Relaxed structures from a DFT study of the gas-phase oxidative addition RhH(CO)3 + SiHCl3 → RhH2(SiCl3)(CO)3

They can include metastable forms and fragments. Learned potentials proposed many of the starting structures.

A free molecule (3 C, 3 Cl, 2 H, 3 O, 1 Rh and 1 Si atoms, singlet), relaxed in ωB97X-D3(BJ):
13
pbc="F F F"
Rh -0.077 0.136 -0.556
C 1.15 1.654 -0.151
O 1.888 2.472 0.101
C -1.784 0.943 0.085
O -2.765 1.345 0.476
C -0.289 0.35 -2.545
O -0.38 0.351 -3.672
Cl 1.932 -0.22 2.466
Si 0.359 -1.02 1.4
Cl 0.828 -3.005 1.195
Cl -1.229 -0.992 2.715
H 1.187 -0.764 -0.838
H -0.821 -1.25 -0.675
